First-principles data

σ-Ta2Al (P42/mnm), (110) surface, ending in TaAl2 over Ta2Al2 | r²SCAN | E$_{vac}$ − E$_F$ 4.34 eV
cubic La$_3$Ga (Pm$\bar{3}$m, #221), (100) facet, 2 La termination above LaGa | r²SCAN | E$_{vac}$ − E$_F$ 2.92 eV
Ag3InGa2Se6 (I-4), (110) surface, ending in 3 Se over Ag3In2Ga and, on the other side, ending in Se over Ag3Ga3Se4 | r2SCAN+rVV10 | average surface energy 0.47 J m⁻² | half the trace of the mean surface stress tensor (tensile positive) 0.7 N/m
beta-AgGaO$_2$, neutral vacant O site ($\mathrm{Va_{O}}$), under O-rich growth conditions, 4a site at x = 0.12, y = 0.17, z = 0.43 | r²SCAN | formation energy without structural relaxation 3.96 eV | change in total magnetic moment 0.0 μ_B
10H-SiC (P3m1, #156), B substitutional on C ($\mathrm{B_{C}}$), Wyck. 1a, frac. coords. 0 0 0.48 | r2SCAN with HSE06 band edges | donor level (+1/0) above E$_v$ 0.43 eV | donor ionization energy (+1/0) 2.47 eV | acceptor ionization energy (0/−1) 1.09 eV | acceptor level (0/−1) below E$_c$ 1.81 eV [experiment: SiC (phase not stated): defect level above the valence band 0.39 eV (for B, acceptor, thermal activation energy, Hall measurement); SiC (phase not stated, 4-layer polytype): defect level above the valence band 285 meV (for B, acceptor, shallowest reported value, polytype not restated (4H discussed))]
cubic ordered In$_{0.25}$Al$_{0.75}$As (P$\bar{4}$3m, #215), (110) facet, InAlAs$_2$ termination above As, from the bulk band edges | r²SCAN | IP 5.45 eV
monoclinic Pb$_2$(SO$_4$)F$_2$ (C2/c, #15), (31$\bar{1}$) facet, O (out of PbOF) termination above PbF (out of PbOF) and S | r²SCAN | azimuthally averaged tensile surface stress 0.2 N/m
tetragonal Pb$_2$ZrTiO$_6$ (P4mm, #99), Al substitutional on Ti ($\mathrm{Al_{Ti}}$) | r2SCAN with HSE06 band edges (remark: further charges may be stable) | zero-phonon transition energy for electron capture by the q = 0 defect 3.05 eV | d$_{FC}$ (electron capture, initial charge state 0) 1.14 eV | mean energy of the phonons coupled to electron capture by a center of charge 0 40 meV | lower bound on the HR factor for electron capture at charge 0 28.9 | classical barrier for electron capture by multiphonon emission at a center of charge 0 0.79 eV | E$_{em}$ (radiative e⁻ capture, initial charge 0) 1.90 eV
orthorhombic GdSeI (Pmmn, #59) | r2SCAN+rVV10 | electron affinity (EA) of a single layer 4.12 eV | layer height h from lowest to highest nucleus 6.74 Å | center-to-center distance between adjacent layers in the bulk 8.87 Å | shortest interatomic distance between layers 4.19 Å
monoclinic Sr$_3$WO$_6$ (P2$_1$/c, #14), (001) facet, O termination above O and SrW, from the bulk band edges | HSE06 | IP 6.33 eV
tetragonal BaMgSi (P4/nmm, #129), (101) facet, Ba termination above Mg | r²SCAN | outward shift δz of outer Ba atoms with respect to mid-slab -0.10 Å
HfI4 (C2/c), Nb on Hf's site | r2SCAN+rVV10 with HSE06 band edges (remark: further charges may be stable) | donor level (+1/0) above E$_v$ 0.96 eV | donor ionization energy (+1/0) 1.91 eV | acceptor ionization energy (0/−1) 1.97 eV | acceptor level (0/−1) below E$_c$ 0.90 eV
triclinic Sr$_4$Hf$_3$SnO$_{12}$ (P$\bar{1}$, #2), (100) facet, 2 O termination above O and Sr$_2$Hf$_2$, from the bulk band edges | HSE06 | IP 7.12 eV
Al12Si (Im-3), (110) surface, ending in Al over 2 Al | r²SCAN | E$_{vac}$ − E$_F$ 4.16 eV
double perovskite Sr$_2$ZnWO$_6$ (P2$_1$/c, #14), hole self-trapping | r²SCAN (remark: The perfect crystal gains by a distortion that a defect or a carrier set off in another calculation, so it is probably unstable at 0 K, and these numbers are for the undistorted form) | trapping energy E$_{trap}$ 0.48 eV | energy level above the valence band maximum 1.76 eV | lattice distortion energy 1.28 eV
tetragonal K$_2$MgH$_4$ (I4/mmm, #139), hole self-trapping | r²SCAN | trapping energy E$_{trap}$ 0.43 eV | energy level above the valence band maximum 3.39 eV | lattice distortion energy 2.96 eV
orthorhombic ordered ScIn$_{0.25}$Al$_{0.75}$ (Pmma, #51), (010) facet, 2 Sc termination above 2 Al | r²SCAN | E$_{vac}$ − E$_F$ 3.08 eV
rutile SnO$_2$, In–N defect pair ($\mathrm{In_{Sn}}$–$\mathrm{N_{O}}$) | HSE06 (remark: In_Sn–N_O(+4) may not be converged; N_O(+4) may not be converged; the host may rearrange around N_O(+4)) | complex binding energy (energy released on pairing) for $\mathrm{In_{Sn}}^{0}$ + $\mathrm{N_{O}}^{+4}$ → ($\mathrm{In_{Sn}}$–$\mathrm{N_{O}}$)$^{+4}$ 3.32 eV
monoclinic Cu$_6$Zn$_3$Sn$_3$Se$_4$S$_8$ (Cm, #8), (010) facet, Cu$_2$S$_2$ (out of Cu$_6$S$_6$) termination above Zn$_3$Sn$_3$Se$_4$S$_2$, from the bulk band edges | HSE06 | E$_{vac}$ − E$_{CBM}$ 4.72 eV
K2NaTlO3 (P21/c), (100) surface, ending in K over Na, from the bulk band edges | r²SCAN | IP 3.42 eV
orthorhombic Ag$_2$SnSe$_2$S (Cmc2$_1$, #36), neutral vacant Ag site ($\mathrm{Va_{Ag}}$), Ag-rich growth conditions | r2SCAN+rVV10 | defect formation enthalpy ΔH$_f$ 0.61 eV
wadsleyite (Mg2SiO4) (Imma), (010) surface, ending in half a plane of Mg over O | r²SCAN | position of filled surface states above the valence band edge 0.80 eV | unoccupied surface-state depth (E$_c$ − E$_{ss}$) 1.35 eV | azimuthally averaged tensile surface stress -2.1 N/m
marcasite-type FeSe$_2$, F substitutional on Se ($\mathrm{F_{Se}}$) | r2SCAN with HSE06 band edges | zero-phonon line for hole capture in charge state -1 0.93 eV | reorganization energy for hole capture by the q = -1 defect 0.19 eV | ⟨ħω⟩ (h⁺ capture, initial q = -1) 28 meV | S (Huang–Rhys, lower bound) for h⁺ capture at q = -1 6.9 | classical nonradiative hole-trapping barrier (defect charge -1 before capture) 0.69 eV | vertical emission energy for radiative hole capture by the -1 state 0.73 eV
VMoO5 (P4/n), Mo and V on each other's sites, charge: 0 | r2SCAN+U+rVV10 | ΔE for site exchange of a nearby atom pair 0.24 eV